DFT results

Within DFT (r2SCAN), MgCu₄Zr in F4̄3m, #216 is found to have a Voigt-Reuss-Hill Poisson ratio ν_VRH of 0.294, a longitudinal acoustic velocity (polycrystalline average) of 5.413 km/s, a transverse elastic wave velocity in the polycrystal of 2.924 km/s and a θD from the mean sound velocity of 400.1 K. Within DFT (r2SCAN), GaSb in Pa-3 is found to have a Voigt-Reuss-Hill Poisson ratio ν_VRH of 0.222, an empirically predicted hardness HV of 5.357 GPa, a longitudinal acoustic velocity (polycrystalline average) of 4.069 km/s, a transverse elastic wave velocity in the polycrystal of 2.432 km/s and a θD from the mean sound velocity of 268.8 K. Measurements on GaSb (F-43m) find a longitudinal speed of sound of 4.26 km/s (298 K), a transverse speed of sound of 2.52 km/s and a Debye temperature of 266 K (referred to 0 K). Measurements on GaSb (sphalerite, F-43m) find a Poisson's ratio of 0.3. Measurements on GaSb (zincblende, F-43m) find a hardness of 450 kgf/mm². Within DFT-LDA, GaPt₂Fe in P4/mmm, #123 is found to have a Voigt-Reuss-Hill Poisson ratio ν_VRH of 0.348, a longitudinal acoustic velocity (polycrystalline average) of 4.677 km/s, a transverse elastic wave velocity in the polycrystal of 2.259 km/s and a θD from the mean sound velocity of 316.5 K. NiTa₇ in Im3̄m, #229 was studied in DFT (r2SCAN), where its Voigt-Reuss-Hill Poisson ratio ν_VRH equals 0.383, its longitudinal acoustic velocity (polycrystalline average) equals 4.107 km/s, its transverse elastic wave velocity in the polycrystal equals 1.789 km/s and its θD from the mean sound velocity equals 233.6 K. Within DFT (PBEsol), InCr₆Si in Pm3̄, #200 is found to have a Voigt-Reuss-Hill Poisson ratio ν_VRH of 0.270, a longitudinal acoustic velocity (polycrystalline average) of 6.935 km/s, a transverse elastic wave velocity in the polycrystal of 3.893 km/s and a θD from the mean sound velocity of 559.2 K. CSe₂ in C2/c, #15 was studied in r2SCAN+D3(BJ) (remark: doubtful), where its Voigt-Reuss-Hill Poisson ratio ν_VRH equals 0.275. Rb2SeI6 in Fm-3m was studied in hybrid DFT (HSE06), where its Voigt-Reuss-Hill Poisson ratio ν_VRH equals 0.288, its longitudinal acoustic velocity (polycrystalline average) equals 1.899 km/s, its transverse elastic wave velocity in the polycrystal equals 1.037 km/s and its θD from the mean sound velocity equals 98.31 K. Within DFT (r2SCAN), SnV in P2₁3, #198 is found to have a Voigt-Reuss-Hill Poisson ratio ν_VRH of 0.417, a longitudinal acoustic velocity (polycrystalline average) of 4.527 km/s, a transverse elastic wave velocity in the polycrystal of 1.707 km/s and a θD from the mean sound velocity of 221.4 K. Mg₂C in Fm3̄m, #225 was studied in DFT (PBEsol), where its Voigt-Reuss-Hill Poisson ratio ν_VRH equals 0.162, its longitudinal acoustic velocity (polycrystalline average) equals 9.051 km/s, its transverse elastic wave velocity in the polycrystal equals 5.749 km/s and its θD from the mean sound velocity equals 794.7 K. Within DFT (r2SCAN), Ba4Al6O12S in I-43m is found to have a Voigt-Reuss-Hill Poisson ratio ν_VRH of 0.304, a longitudinal acoustic velocity (polycrystalline average) of 6.255 km/s, a transverse elastic wave velocity in the polycrystal of 3.318 km/s and a θD from the mean sound velocity of 416.1 K. Li6PO5Cl in F-43m was studied in DFT (PBEsol), where its Voigt-Reuss-Hill Poisson ratio ν_VRH equals 0.352, its longitudinal acoustic velocity (polycrystalline average) equals 6.429 km/s, its transverse elastic wave velocity in the polycrystal equals 3.072 km/s and its θD from the mean sound velocity equals 467.5 K. SnPt₇ in Fm3̄m, #225 was studied in DFT (PBEsol), where its Voigt-Reuss-Hill Poisson ratio ν_VRH equals 0.392, its longitudinal acoustic velocity (polycrystalline average) equals 4.129 km/s, its transverse elastic wave velocity in the polycrystal equals 1.743 km/s and its θD from the mean sound velocity equals 235.1 K. Al₈IrCu₃ in Pm3̄m, #221 was studied in hybrid DFT (HSE06), where its Voigt-Reuss-Hill Poisson ratio ν_VRH equals 0.286, its longitudinal acoustic velocity (polycrystalline average) equals 5.853 km/s, its transverse elastic wave velocity in the polycrystal equals 3.202 km/s and its θD from the mean sound velocity equals 419.5 K. TiBa₆O₈ in Fm3̄m, #225 was studied in DFT (PBEsol), where its Voigt-Reuss-Hill Poisson ratio ν_VRH equals 0.281, its longitudinal acoustic velocity (polycrystalline average) equals 5.017 km/s, its transverse elastic wave velocity in the polycrystal equals 2.767 km/s and its θD from the mean sound velocity equals 340.6 K. TaBaO₃ in Pm3̄m, #221 was studied in PBEsol+U, where its Voigt-Reuss-Hill Poisson ratio ν_VRH equals 0.282, its longitudinal acoustic velocity (polycrystalline average) equals 6.046 km/s, its transverse elastic wave velocity in the polycrystal equals 3.329 km/s and its θD from the mean sound velocity equals 464.1 K. LaNi4Ag in F-43m was studied in hybrid DFT (HSE06), where its Voigt-Reuss-Hill Poisson ratio ν_VRH equals 0.324, its longitudinal acoustic velocity (polycrystalline average) equals 4.633 km/s, its transverse elastic wave velocity in the polycrystal equals 2.364 km/s and its θD from the mean sound velocity equals 320.9 K. rocksalt InN was studied in DFT (r2SCAN), where its Voigt-Reuss-Hill Poisson ratio ν_VRH equals 0.253, its longitudinal acoustic velocity (polycrystalline average) equals 6.266 km/s, its transverse elastic wave velocity in the polycrystal equals 3.601 km/s and its θD from the mean sound velocity equals 511.6 K. When InN (P63mc) is measured, the Debye temperature is 660 K (calorimetric, fit over narrow temperature range, heat capacity Debye fit). Cd₆W in Fm3̄m, #225 was studied in optB88-vdW, where its Voigt-Reuss-Hill Poisson ratio ν_VRH equals 0.299, its longitudinal acoustic velocity (polycrystalline average) equals 3.855 km/s, its transverse elastic wave velocity in the polycrystal equals 2.063 km/s and its θD from the mean sound velocity equals 246.0 K. Within hybrid DFT (HSE06), Lu₄NO₃ in Pm3̄m, #221 (using the Sc₄NO₃ cell parameters) is found to have a Voigt-Reuss-Hill Poisson ratio ν_VRH of 0.292, a longitudinal acoustic velocity (polycrystalline average) of 6.305 km/s, a transverse elastic wave velocity in the polycrystal of 3.415 km/s and a θD from the mean sound velocity of 511.0 K. Within DFT (PBEsol), RhHfLiGe in F4̄3m, #216 is found to have a Voigt-Reuss-Hill Poisson ratio ν_VRH of 0.297, a longitudinal acoustic velocity (polycrystalline average) of 4.936 km/s, a transverse elastic wave velocity in the polycrystal of 2.652 km/s and a θD from the mean sound velocity of 361.2 K. PbRuLa₃ in Pm3̄m, #221 (using the La₃RuSn cell parameters) was studied in DFT (r2SCAN), where its Voigt-Reuss-Hill Poisson ratio ν_VRH equals 0.290, its longitudinal acoustic velocity (polycrystalline average) equals 3.540 km/s, its transverse elastic wave velocity in the polycrystal equals 1.925 km/s and its θD from the mean sound velocity equals 201.2 K. Within DFT (PBEsol), MgCd₃O in Pm3̄m, #221 is found to have a Voigt-Reuss-Hill Poisson ratio ν_VRH of 0.446. Within WC, InBa₃O in Pm3̄m, #221 is found to have a Voigt-Reuss-Hill Poisson ratio ν_VRH of 0.298, a longitudinal acoustic velocity (polycrystalline average) of 3.332 km/s, a transverse elastic wave velocity in the polycrystal of 1.788 km/s and a θD from the mean sound velocity of 187.4 K. Within DFT (r2SCAN), BaKSb in F4̄3m, #216 is found to have a Voigt-Reuss-Hill Poisson ratio ν_VRH of 0.289, a longitudinal acoustic velocity (polycrystalline average) of 3.102 km/s, a transverse elastic wave velocity in the polycrystal of 1.690 km/s and a θD from the mean sound velocity of 155.8 K.